Compound	System	Theory	Remark	Standard deviation of the initial-state In 1s core-level shift across atoms [eV]	Most negative initial-state In 1s XPS chemical shift from the mean binding energy [eV]	Highest initial-state In 1s binding energy minus the mean for the same atoms [eV]
amorphous 2:3:1 indium-gallium-zinc oxide	24 In atoms, defect-free, quenched sample 8	r2SCAN	not checked against measurements; a learned potential made the glass	0.31	-0.86	0.66
amorphous 1:1:2 indium-gallium-zinc oxide	18 In atoms, defect-free, quenched sample 7	r2SCAN	not checked against measurements; a learned potential made the glass	0.29	-0.49	0.64